We ran r2SCAN on the (001) face of TaSn (P2_13) (5.4-Å-thick slab) and found that its average distance from each atom to its closest neighbor is 2.702 angstrom, its slab thickness d between the centres of the outermost atoms is 4.069 angstrom and its smallest interatomic separation is 2.609 angstrom.

We ran r2SCAN on the (100) face of Ti6C2N (P4_2/mnm) (7.4-Å-thick slab) and found that its average distance from each atom to its closest neighbor is 2.060 angstrom, its slab thickness d between the centres of the outermost atoms is 6.461 angstrom and its smallest interatomic separation is 1.969 angstrom.

We ran r2SCAN on the (11-20) surface of CaCu2Al (R3m) (4.2 Å film) and found that its average distance from each atom to its closest neighbor is 2.522 angstrom, its slab thickness d between the centres of the outermost atoms is 2.190 angstrom and its smallest interatomic separation is 2.381 angstrom.

When the (110) surface of Ni4Cu5 (I4/mmm) (10.5 Å film) is calculated with r2SCAN, the average distance from each atom to its closest neighbor is 2.449 angstrom, the slab thickness d between the centres of the outermost atoms is 8.872 angstrom and the smallest interatomic separation is 2.392 angstrom.

When the (11-20) surface of KClF2 (R-3m) (13.0 Å film) is calculated with HSE06, the average distance from each atom to its closest neighbor is 2.047 angstrom, the slab thickness d between the centres of the outermost atoms is 10.78 angstrom and the smallest interatomic separation is 1.846 angstrom.

When the (10-10) face of La6Ag2Zn (P-3m1) (14.1-Å-thick slab) is calculated with r2SCAN, the average distance from each atom to its closest neighbor is 3.167 angstrom, the slab thickness d between the centres of the outermost atoms is 13.67 angstrom and the smallest interatomic separation is 3.053 angstrom.

When the (100) surface of Hf5N4 (I4/m) (7.1 Å film) is calculated with r2SCAN, the average distance from each atom to its closest neighbor is 2.134 angstrom, the slab thickness d between the centres of the outermost atoms is 6.331 angstrom and the smallest interatomic separation is 2.067 angstrom.

We ran r2SCAN on the (10-10) face of Ru3Ir2Co (P-3m1) (9.2-Å-thick slab) and found that its average distance from each atom to its closest neighbor is 2.569 angstrom, its slab thickness d between the centres of the outermost atoms is 8.323 angstrom and its smallest interatomic separation is 2.467 angstrom.

We ran PBEsol on the (101) face of Fe2CoB2 (P4/mbm) (3.8-Å-thick slab) and found that its average distance from each atom to its closest neighbor is 1.960 angstrom, its slab thickness d between the centres of the outermost atoms is 3.030 angstrom and its smallest interatomic separation is 1.769 angstrom.

We ran PBEsol on the (110) surface of NpO2 (Fm-3m) (7.5 Å film) and found that its average distance from each atom to its closest neighbor is 2.202 angstrom, its slab thickness d between the centres of the outermost atoms is 5.588 angstrom and its smallest interatomic separation is 2.177 angstrom.

We ran PBEsol on the (11-20) surface of MgPbSnS3 (P3m1) (9.9 Å film) and found that its average distance from each atom to its closest neighbor is 2.577 angstrom, its slab thickness d between the centres of the outermost atoms is 8.326 angstrom and its smallest interatomic separation is 2.400 angstrom.

When a slab cut parallel to the (001) plane of La5RuTe4 (around 10 Å in thickness, indices relative to the ordered structure's axes, outermost Ru exchanged for Ir) is calculated with PBEsol, the average distance from each atom to its closest neighbor is 2.962 angstrom, the thickness excluding van der Waals radii is 6.615 angstrom and the distance from a substituted site to the nearest host atom in the film is 2.793 angstrom.